DFT results

| crystal | symmetry | system | functional | result |
|---|---|---|---|---|
| Ag2SnTe3 | No. 9 | antimony-on-tellurium substitution (site 3 of 3), 16.7% Sb | r²SCAN | lattice constant a 7.884 Å; lattice constant b 13.63 Å; lattice constant c 7.822 Å; mean distance from the doped site to its 4 nearest neighbours 2.713 Å; change in volume per atom -1.159 % |
| Ta7NbC4 | P3m1 | - | r²SCAN | lattice constant a 3.112 Å; lattice constant c 19.80 Å |
| Mg3Hf3Zr | No. 176 | - | r²SCAN | lattice constant a 8.488 Å; lattice constant c 4.967 Å |
| α-TiAu | - | silver-on-gold substitution, 12.5% Ag | r²SCAN | lattice constant a 3.316 Å; lattice constant c 6.118 Å; mean distance from the doped site to its 14 nearest neighbours 2.991 Å; change in volume per atom -0.048 % |
| Mg3ZnSi4N8 | No. 1 | oxygen-on-nitrogen substitution (site 2 of 8), 6.25% O | r²SCAN | lattice constant a 4.993 Å; lattice constant b 5.262 Å; lattice constant c 6.480 Å; mean distance from the doped site to its 2 nearest neighbours 1.727 Å; change in volume per atom 1.283 % |
| RbKSc2S4 | No. 187 | calcium-on-scandium substitution, 1 in 8 | r²SCAN | lattice constant a 3.857 Å; lattice constant c 14.94 Å; mean distance from the doped site to its 6 nearest neighbours 2.766 Å; change in volume per atom 1.708 % |
| CaIrO3 | No. 148 | - | r²SCAN | lattice constant a 5.455 Å; lattice constant c 14.71 Å; density 7.369 g/cm³; mean distance to the nearest neighbour 2.062 Å; shortest distance between two atoms 2.012 Å |
| NiZn2Al6 | No. 189 | - | r²SCAN | lattice constant a 6.907 Å; lattice constant c 3.262 Å; density 4.328 g/cm³; mean distance to the nearest neighbour 2.508 Å; shortest distance between two atoms 2.437 Å |